Mg2Ge2Sb3P (C2) was studied in r2SCAN meta-GGA (remark: doubtful), where its me* equals 0.11 m0.
half-Heusler PtTiGe (#216) (uniaxially strained by +1.5% along [110]) was studied in DFT (PBEsol) (remark: doubtful), where its me* equals 0.54 m0.
Within HSE06 hybrid DFT, Ag3TiF7 (R3m) is found to have a me* of 0.68 m0.
CAl4Cl6O (#160) was studied in r²SCAN+D3(BJ), where its me* equals 1.48 m0.
Within DFT (PBEsol), Cd2Mg2TeSe3 (#8) is found to have a me* of 0.13 m0.
Within r²SCAN+rVV10, Hg8Te3Se5 (#8) is found to have a me* of 0.19 m0.
SnS (#11) (lattice parameters set to SnSe values) was studied in r²SCAN+rVV10 (remark: doubtful), where its me* equals 0.27 m0. Measurements on unstrained SnS (orthorhombic, Pnma) find an electron mass of 0.45 m_e (density-of-states).
Within DFT (PBEsol), SrBa3O4 (#38) is found to have a me* of 0.44 m0.